First-principles data

When the Ta-Nb-Ga compound Ta2NbGa2 (No. 127) is calculated with r²SCAN, the bulk modulus is 193 GPa.

We ran PBEsol on TiNbSi4 (F222) (remark: without LO-TO splitting) and found that its top optical phonon is 427 cm⁻¹.

When HgAg2SiSe3Te (No. 8) is calculated with r²SCAN, the mean distance from Ag to its 4 nearest neighbours is 2.680 Å.

We ran PBEsol on Zr2Si3 (Fdd2) and found that its energy of formation is -0.73 eV per atom.

We ran LDA on the Pt-Pd-Ag-Ga compound PtPdAgGa (No. 99) and found that its energy of formation is -0.44 eV per atom.

When LaInF6 (Fm-3m) (+2% biaxial strain in the (001) plane) is calculated with vdW-DF3-opt1, the calculated band gap is 5.67 eV.

We ran SevenNet-l3i5 (machine-learned potential) on Sc2GeSe (No. 166) (+3.38% shear deformation between [0001] and [1-100]) and found that its energy relative to the unstrained cell is 2.736 meV/atom and its shear stress is 1.244 GPa.

When Hf2Zn2SO5 (No. 1) is calculated with MACE-MPA-0 (machine-learned potential), the elastic Debye temperature is 394.6 K.

When V4Si3GeS4 (No. 121) is calculated with rVV10 (remark: without LO-TO splitting), the top optical phonon is 480 cm⁻¹.

When the rubidium silver iridium chloride Rb2AgIrCl6 (No. 87) is calculated with HSE06, the lowest optical phonon at the zone centre (negative if imaginary) is 26.65 cm⁻¹.

We ran LDA on the titanium niobium aluminum carbide TiNb2AlC2 (No. 194) and found that its density of states within about 0.4 eV of the Fermi level is 0.312 states/eV per atom.

When the lanthanum indium telluride LaInTe2 (No. 160) is calculated with r²SCAN, the volume is 38.2 Å³ per atom.